Calculated properties

zinc-blende SiC, B_C-B_Si, 3C polytype, charge +1, spin 1/2, about Cs symmetry, nucleus: Si with 3 C at 1.85 to 1.88 Å and 1 B at 1.99 Å, 1.99 Å from the atom with the most spin, mean of 2 alike; HSE06 (remark: probably depends on the cell's size); Voronoi spin population of the atom 0.055 electrons; net p-electron spin within the atom's projector augmented-wave sphere 0.033 electrons; atomic d spin population ρd (PAW sphere) 0.012 electrons
dissociation of adsorbed SiH3N(CH3)2 into SiH2N(CH3)2* and H* on Si-terminated WSi2(112) (tetragonal phase) bearing 4.0 N(CH3)2 per nm², in-plane cell area 1.24 nm²; rev-vdW-DF2 (remark: this method missed its lab check on clean surfaces' barriers); activation energy from the adsorbed reactant 1.30 eV; saddle-point energy with respect to the gaseous reactant 0.92 eV
adsorbate-free Rh(111) surface, ordered monolayer of the carboxylic acid C7HF5O2 (R-COOH → RCOO* + ½ H2, R = pentafluorophenyl), packing density 4.02 molecules/nm², 2 per supercell; optB88-vdW on rev-vdW-DF2 geometries (remark: not checked against measurements; noisy by about 0.05 eV); WF of the uncoated surface 5.45 eV
wurtzite AlN (P63mc), Li on Al's site next to a vacancy of N, charge +2, spin 1/2, about Cs symmetry, nucleus: N with 4 Al at 1.89 to 1.90 Å, 2.9 Å from the atom with the most spin, mean of 2 alike; HSE06; ¹⁴N A-tensor eigenvalue of smallest magnitude 0.36 MHz; ¹⁴N principal hyperfine coupling constant (middle by magnitude) 0.40 MHz; A(¹⁴N) principal value (largest in magnitude) 8.70 MHz; core spin-polarisation contribution to the ¹⁴N Fermi contact term -2.61 MHz
rearranged form of amorphous Al2O3 with F, one impact of a neutral 35 eV Ar atom, incident along the normal, on a line that passes 1.32 Å from F 0.7 Å above the top and 1.45 Å from Al 0.5 Å below the top, slab at 0 K, at the moment of the greatest force on the projectile; PBEsol on r2SCAN geometries (remark: not checked against measurements; one trajectory, not a mean; a learned potential made the glass); potential energy relative to the slab at rest and the projectile at infinity 10.10 eV
a-Si3N4 with 4.3 NH2/nm² and 4.3 NH/nm², C atom (in a molecule with no bond to the surface; bonded to 3 H and C; one of 2 alike) of intact adsorbed iPrOH, surface concentration Γ = 0.86 nm⁻²; HSE06 ΔSCF on r2SCAN+rVV10 geometries (remark: not checked against measurements; one small patch, and a learned potential made the glass; the surface is metastable, as it has a lower form); C 1s XPS binding-energy shift relative to C bonded to 3 H and C in gaseous propan-2-ol, mean over 2 such atoms -1.46 eV
InP, Mg_In-P_In, charge 0, C1 symmetry, local vibrational mode: the 2nd highest of 12 found about its light atoms; r2SCAN (remark: further local modes may be missing); harmonic isotopic frequency shift on replacing ²⁴Mg with ²⁶Mg at the defect's Mg site -5.9 1/cm
bond-breaking step MoI4* → MoI3* + I* on silicon-precovered molybdenum (110), 10.7 Si nm⁻², in-plane cell area 1.12 nm²; r2SCAN+rVV10//rev-vdW-DF2 (remark: the same calculation in rev-vdW-DF2 missed its lab check on clean surfaces' barriers; an adsorbed state may be short-lived); activation energy from the adsorbed reactant 0.02 eV
(001)-oriented monoclinic HfO2 after surface hydroxylation (7.6 × 10¹⁴ OH/cm² in bridging sites), O atom (bonded to C, and to 2 Hf of the surface; accepting an H bond from O) of intact adsorbed CO2, surface concentration Γ = 0.95 nm⁻²; r2SCAN on r2SCAN+rVV10 geometries (remark: a bond of the surface opens); Q_Bader of O (ground state) -1.24 e; Bader atomic charge q(O) in the core-hole final state, hole charge counted -0.74 e; increase in the adsorbate's Bader electron population with the core hole (an overestimate of the charge transfer) 0.39
heavily Bi-doped Si3Ge (P-4m2) with 0.521% substitution on the Si sublattice (1.9×10²⁰ cm⁻³), ordered alloy, periodic neutral dopants, site beside 2 Si and 2 Ge, undoped r2SCAN lattice, site symmetry mm2, no SOC; LAK on r2SCAN geometries (remark: not checked against measurements; another form is close in energy, and other methods may prefer it); energy of the conduction-band valley at fractional position 0.33 along the Γ→Z line relative to the conduction-band minimum, undoped host 0.156 eV; doping-induced change in the separation from the CB minimum of the conduction valley at 0.33 along Γ→Z -0.025 eV
HfZrO4 (Pc), Co_Hf, polar orthorhombic phase, Hf and Zr in alternate (001) planes, charge -1, spin 2, about C1 symmetry, nucleus: Zr with 7 O at 2.00 to 2.29 Å, 3.54 Å from the atom with the most spin; DD-PBE0 on HSE06 geometries; Voronoi spin population of the atom 0.006 electrons
polar orthorhombic HfO2 (space group 29) with a cation-site Ce fraction of 12.5%, (001)-oriented film at -2% epitaxial strain, biaxial, one Hf28Ce4O64 special quasirandom structure, uniform switching in which polar layers become spacers and vice versa; r2SCAN+rVV10 (remark: this method missed its lab check; real films switch at far lower fields); intrinsic Ec from the steepest slope of the path (forward) 15.3 MV/cm; ideal coercive field from the steepest point of the switching energy profile, backward 13.7 MV/cm
interstitial oxygen near the interface between amorphous HfO2 and the underlying amorphous SiO2, 5.3 Å inside a-HfO2 from interface 1, coordinated by 2 O (q = +2) or 3 Hf (q = -2); HISS (remark: one site in one model; shallow levels aren't counted; the defect moves or rebonds away from this site); energetically favored charge state with the Fermi level at the top of the valence band of amorphous HfO2 2 e; q at EF = E_CBM of amorphous HfO2 -2 e
diffusion of the pair of substitutional S and a vacancy on Ni sites along the Σ7 (321)[-111] symmetric tilt grain boundary in CsCl-type NiAl; r2SCAN (remark: not checked against measurements); migration barrier Em, [-111] direction 1.94 eV; migration barrier Em, [1-45] direction 2.25 eV; migration barrier along the easiest direction, referenced to bulk -0.94 eV; migration barrier in the easiest direction minus the bulk's, plus the segregation energy -2.66 eV
interstitial H in amorphous In-Sn oxide (In:Sn = 5:1), 155-atom sample no. 1; r2SCAN (remark: a learned potential made the glass; the activation energy is too high, to judge by measurements on In-Ga-Zn oxides); long-range Em from the lowest-energy site in the +1 charge state 1.28 eV
Cl/Si0.5Ge0.5(100)-(2×1) with two Cl per dimer, one on each atom, O atom (in OH; bonded to H, and to 2 Si of the surface) of reacted H2O2 (split into 2 × OH (on Si)), surface concentration Γ = 0.82 nm⁻²; HSE06 ΔSCF on r2SCAN+rVV10 geometries (remark: not checked against measurements; one random arrangement of the alloy; other products may be lower); O 1s binding energy shift relative to the O atom bonded to H and O in gas-phase H2O2 -2.43 eV
amorphous In-Zn mixed oxide with a molar In-to-Zn ratio of 5:1, O atom (bonded to 4 In at 2.12 to 2.24 Å), quenched, defect-free, sample ID 5; r2SCAN (remark: such values missed their lab check; a learned potential made the glass); ¹⁷O quadrupole coupling C_Q (eQV_zz/h) 2.46 MHz; η (EFG) 0.72
amorphous In-Ga oxide (In:Ga = 1:1), O atom (bonded to 1 In and 2 Ga; 3.78 Å from the defect) at an O vacancy (charge +2; the missing O was bonded to 3 Ga; nearest metals Ga at 2.2 Å, Ga at 2.2 Å, Ga at 2.8 Å, Ga at 2.9 Å and Ga at 3.5 Å); HSE06 on r2SCAN geometries (remark: such values missed their lab check; a learned potential made the glass); ¹⁷O quadrupole coupling C_Q (eQV_zz/h) 4.96 MHz
amorphous In-Ga-Zn oxide (In:Ga:Zn = 1:2:1), O atom (of a hydroxyl; neighbours In at 2.26 Å (which has 6 O), Zn at 2.34 Å (5 O), Zn at 2.42 Å (5 O), In at 2.64 Å (6 O); H at 0.968 Å; 0.97 Å from the defect) at interstitial H (charge -1; as a hydroxyl; nearest metals In at 2.5 Å, Zn at 2.6 Å, In at 2.7 Å, In at 2.7 Å and Zn at 2.8 Å); r2SCAN (remark: not checked against measurements; a learned potential made the glass; it may ionize in a larger cell; metals trap two of the electrons, and in HSE06 such forms are almost never as stable as charge +1; includes a lasting rearrangement of the glass; without the cell's charged background, about 0.2 eV higher per unit of positive charge; with the core hole its sign may differ); initial-state oxygen 1s core-electron binding energy minus its mean value in the film without defects -0.01 eV; O 1s binding energy shift in the initial-state approximation, relative to the same atom without the defect 0.58 eV
N_O defect near the interface between amorphous SiO2 and the amorphous InGaZnO4 beneath it, mixed Ga/In coordination (1 Ga, 2 In), 1.3 Å inside a-InGaZnO4 from interface 1; r2SCAN (remark: one site in one model; a metastable level in HSE06; the glass itself may hold the carrier; includes a wider rearrangement of the stack; not converged with the cell's size; the same calculation in HSE06 missed its lab check); Et − Ev (+3/+2), a-InGaZnO4 0.86 eV; Et − Ev (+2/+1), a-InGaZnO4 1.02 eV
RuOF4* → RuF4* + O* on Ru(0001) already carrying 7.9 × 10¹⁴ NH/cm², in-plane cell area 1.02 nm²; harmonic transition-state theory on optB88-vdW//rev-vdW-DF2 (remark: the same calculation in rev-vdW-DF2 missed its lab check on clean surfaces' barriers; the layer rearranges into a higher form than its reference, and a lower one may exist; may be too fast, as any rise to the separated fragments isn't counted); log10 of the forward rate coefficient in s⁻¹ at 200 °C 7.0; log10 of the forward rate coefficient in s⁻¹ at 300 °C 8.1; log10 of the forward rate coefficient in s⁻¹ at 400 °C 9.0; log10 of the unblocked reaction probability per gas-surface encounter at 300 °C (no blocking by the layer) 0.0
hydroxylated α-cristobalite SiO2(101) (4.9 OH/nm², single silanols), etch step (*O)3Si(CH3) + HCl(g) → (*O)3SiCl + CH4(g) (HCl replacing CH3), simulation cell of 1.63 nm²; transition-state theory on HSE06-D3(BJ)//r2SCAN+rVV10 with a CCSD(T) cluster correction (remark: r2SCAN+rVV10 missed its lab check on barriers); log₁₀ of the surface reaction rate constant k (s⁻¹) from the adsorbed state at 25 °C -27.4; log₁₀ of the surface reaction rate constant k (s⁻¹) from the adsorbed state at 250 °C -10.3; log₁₀ of the surface reaction rate constant k (s⁻¹) from the adsorbed state at 600 °C -1.2
individual Zn adatom at the Ir(111) B-step with triangular microfacets; transition-state theory on PBEsol with r2SCAN+rVV10's prefactor (remark: the same calculation in r2SCAN+rVV10 missed its lab check on barriers; only a scale, as the barrier is under 3 kT); adatom jump rate per path on the terrace at 400 °C 1.6e+11 s⁻¹
clean (10-10) surface of GaN, surface Ga atom (bonded to 3 N, and to C of the adsorbate; 0.1 Å above the adsorbate-free surface's top heavy atom) beside intact adsorbed C2H4, surface concentration Γ = 1.01 nm⁻²; HSE06 ΔSCF on r2SCAN+rVV10 geometries (remark: its lab check passed, but had no case like this); ΔBE(Ga 2p3/2) vs. the substrate peak 0.09 eV